When intermetallic TiTa2Al9 (Fmmm, no. 69) (+0.5% isotropic strain within the (001) plane) is calculated with DFT-PBEsol (remark: without LO-TO splitting), the highest phonon wavenumber at q = 0 (without LO–TO splitting) is 374 1/cm.

We ran PW91 on SnGe3Se3Te (Pm, no. 6) (-1.5% isotropic strain within the (001) plane) and found that its theoretical lowest direct band-gap energy E_dir is 0.459 eV.

When SnCd4S4Se (R3m, no. 160) (same cell size and shape as SnGe4S4Se) is calculated with rev-vdW-DF2 (remark: doubtful: the result may have an error that comes from the set-up or the analysis), the mean distance between the Cd site and its first-shell neighbors is 2.750 Å.

We ran vdW-DF on aluminum orthoniobate (P-4m2, no. 115) (remark: doubtful) and found that its hole effective mass (harmonic mean over directions) is 1.816 m_0.

We ran DFT-PBE on hafnium titanium oxide (HfTiO2) (R-3m, no. 166) (at p = 5 GPa) and found that its electronic DOS in a window of about ±0.2 eV centered on the Fermi energy is 0.610 states/eV per atom and its Fermi-surface average of vF is 4.116 10⁵ m/s.

When sodium lithium aluminum oxide (NaLiAl2O4) (Pc, no. 7) (-1% isotropic strain within the (100) plane) is calculated with WC, the hole effective mass (harmonic mean over directions) is 2.946 m_0.

We ran DFT-r2SCAN on Ba2WTeO8 (I-4) and found that its average volume per atom is 16.9 Å3/atom.

When Sr2ZrNbO6 (P4/mmm) is calculated with DFT-PBEsol (remark: doubtful: it includes the strain energy of another functional's geometry), the E_f is -3.12 eV/atom.

We ran DFT (LDA) on zinc tin trioxide (R32, no. 155) and found that its average volume per atom is 11.2 Å3/atom.

When La5Si5I3 (C2/m, no. 12) (-3% isotropic strain within the (001) plane) is calculated with DFT-PBEsol, the lattice parameter a is 23.12 Å, the b lattice parameter is 4.072 Å, the c-axis lattice parameter is 16.08 Å, the volumetric mass density is 5.679 g/cc, the mean NN distance is 2.831 Å and the minimum first-shell distance around Si is 2.349 Å.

We ran SevenNet-l3i5 (machine-learned potential) on MnCdSb2S2 (Pm, no. 6) and found that its compression modulus is 31 GPa.

When o-hafnium(IV) oxide (Pca21, no. 29) ((001) biaxial strain, ε∥ = +2%, ε⊥ = 0) is calculated with DFT-PBEsol, the electron effective mass m* is 1.87 m_0.

We ran PBEsol+D3(BJ) on zinc silicon nitride (R3m, no. 160) ((10-10) biaxial strain, ε∥ = +3%, ε⊥ = 0) and found that its theoretical electronic band gap is 0.45 eV.

We ran DFT-PBEsol on strontium tantalum zinc antimonide (SrTaZn4Sb4) (P2/m, no. 10) and found that its Ta-site bond length averaged over the 12 nearest neighbours is 3.314 Å.

We ran DFT-PBEsol on HfZrNi2Si4 (Pm) (-0.75% biaxial strain in the (001) plane) and found that its average volume per atom is 13.8 Å3/atom.

When scandium copper indium oxide (ScCu4In3O8) (C2/m, no. 12) (-1.6% isotropic strain within the (001) plane) is calculated with DFT-PBEsol, the theoretical electronic band gap is 0.65 eV.

When K2Li2GeSe4 (Fddd, no. 70) is calculated with DFT-r2SCAN (remark: without LO-TO splitting), the highest phonon wavenumber at q = 0 (without LO–TO splitting) is 404 1/cm.

When Ga2PCl (R-3m, no. 166) is calculated with DFT-PBEsol, the volumetric mass density is 4.403 g/cc, the mean NN distance is 2.606 Å, the lattice parameter a is 3.761 Å, the c-axis lattice parameter is 19.01 Å and the Ga-site bond length averaged over the 6 nearest neighbours is 2.701 Å.

We ran r2SCAN+D3(BJ) on niobium tungsten molybdenum sulfide (NbW2MoS8) (P3m1, no. 156) and found that its average volume per atom is 18.2 Å3/atom.

When In2AlAs2Sb (Imm2) is calculated with CHGNet 0.3.0 (machine-learned potential), the lowest optical phonon frequency at Γ (imaginary shown as negative) is 14.55 1/cm.

We ran DFT-r2SCAN on orthorhombic germanium(II) sulfide (Pnma, no. 62) (remark: doubtful: it includes the strain energy of another functional's geometry) and found that its E_f is -0.25 eV/atom. Experiment gives GeS (Pnma) a formation enthalpy of -69 kJ/mol (orthorhombic).

When monostrontium ruthenate (Imma, no. 74) is calculated with revPBE, the total magnetic moment per atom is 0.38 μB/atom. As measured, SrRuO3 (orthorhombic) has a saturation moment per atom of 0.28 μB (low temperature).

When hexagonal MnNiGe (P63/mmc) (-2% biaxial strain in the (0001) plane) is calculated with DFT-PBE, the out-of-plane strain ε⊥ for the (0001) orientation is 1.119 %.

When tungsten molybdenum nitride (WMo3N2) (P-4m2, no. 115) (ordered P-4m2 structure with 33% unlike-atom pairs) is calculated with DFT-PBE (remark: doubtful: it includes the strain energy of another functional's geometry), the configurational energy (Pmm2 ordering taken as zero) is 0.465 meV atom⁻¹.